{"formula": "Ac3 Cs2 K1 Te6", "sg": "C2/m", "xc": "optB88-vdW", "average volume per atom [A^3/atom]": 44.5}
{"formula": "Al1 Ru2 Ti1", "sg": "C2/m", "xc": "DFT-r2SCAN", "average volume per atom [A^3/atom]": 13.8}
{"formula": "Al1 As1 B2 Ga1 P3", "sg": "Pm", "xc": "DFT-HSE06", "average volume per atom [A^3/atom]": 16.4}
{"formula": "BaPbS2", "sg": "R-3m", "xc": "DFT-r2SCAN", "average volume per atom [A^3/atom]": 29.8}
{"formula": "Ag1 Ga1 Ti1 Zn1", "sg": "P4mm", "xc": "LAK", "average volume per atom [A^3/atom]": 16.7}
{"formula": "Sr3Ca3CoCu2Al3", "sg": "Cm", "xc": "PET-OMat-S (machine-learned potential)", "average volume per atom [A^3/atom]": 31.0}
{"formula": "La1 Mn1 Si3", "sg": "Fmm2", "xc": "DFT-HSE06", "average volume per atom [A^3/atom]": 17.3}
{"formula": "Pb4 S1 Se1 Te2", "sg": "R3m", "xc": "MACE-MPA-0 (machine-learned potential)", "average volume per atom [A^3/atom]": 34.4}
{"formula": "Mg1 Sb2 Zn2", "sg": "C2/m", "xc": "SevenNet-0 (machine-learned potential)", "average volume per atom [A^3/atom]": 24.5}
{"formula": "Cs3NaAu4", "sg": "Pm-3m", "xc": "PBEsol+D3", "average volume per atom [A^3/atom]": 35.0}
{"formula": "Al2 In1 N5 Sc2", "sg": "C2/m", "xc": "DFT-PBEsol", "average volume per atom [A^3/atom]": 10.4}
{"formula": "Cs3 Rb1 S2", "sg": "P4̄m2", "xc": "PBEsol+D3(BJ)", "average volume per atom [A^3/atom]": 39.4}
{"formula": "Cu4 Ga1 La2 Sn1 Zn2", "sg": "C222", "xc": "DFT-PBEsol", "average volume per atom [A^3/atom]": 18.5}
{"formula": "BeCd2Zn2Se5", "sg": "Imm2", "xc": "DFT-PBEsol", "average volume per atom [A^3/atom]": 23.3}
{"formula": "ScTlSnBr6", "sg": "P312", "xc": "DFT-r2SCAN", "average volume per atom [A^3/atom]": 36.4}
{"formula": "Au4 Br1 Cl1 K6", "sg": "I4/mmm", "xc": "PBEsol+D3", "average volume per atom [A^3/atom]": 26.5}
{"formula": "Li1 Rb1 S2 Zn1", "sg": "C2/c", "xc": "DFT-r2SCAN", "average volume per atom [A^3/atom]": 22.3}
{"formula": "Al2 S2 Se1", "sg": "Imm2", "xc": "PET-OMAD-S (machine-learned potential)", "average volume per atom [A^3/atom]": 22.2}
{"formula": "Bi1 O8 Sb1 V2", "sg": "P2", "xc": "DFT-r2SCAN", "average volume per atom [A^3/atom]": 16.1}
{"formula": "PbGeO4", "sg": "P21/c", "xc": "DFT-r2SCAN", "average volume per atom [A^3/atom]": 10.6}
{"formula": "Sc2GaP", "sg": "Cmcm", "case": "-0.5% biaxial strain in the (001) plane", "xc": "optPBE-vdW", "average volume per atom [A^3/atom]": 19.5}
{"formula": "Pb7 Pd5", "sg": "I4mm", "xc": "r²SCAN+rVV10", "average volume per atom [A^3/atom]": 22.8}
{"formula": "C1 Mo1 N1 Nb1", "sg": "P2₁/m", "xc": "DFT-HSE06", "average volume per atom [A^3/atom]": 10.6}
{"formula": "Cd2 Mg1 Se4 Zn1", "sg": "Pm", "case": "external pressure of 2 GPa", "xc": "PET-MAD-S 1.6 (machine-learned potential)", "average volume per atom [A^3/atom]": 25.7}